DFT results

Compound; Symmetry; System; Method; Remark; Result
α-Al2O3; R-3c; Cr_Al, total spin moment of 2 μB in the +1 charge state and 3 μB in the 0 charge state; HISS; -; "offset ΔQ of the potential energy curve minima for charge states +1 and 0 0.96 amu^½ Å; ΔR_max between charge states +1 and 0 0.09 Å"
bare Ru(0001) slab; -; "reaction RuO4 → RuO4* (between the inhibitors) at a full inhibitor layer of ethanethiol (bound by EtSH → C2H5S* + ½ H2; 6.3 per nm²), A = 1.57 nm² per cell"; rev-vdW-DF2//r²SCAN+rVV10; "not checked against measurements; the inhibitors move aside, over an unknown barrier"; reaction energy before product desorption, relative to the separated reactants -1.89 eV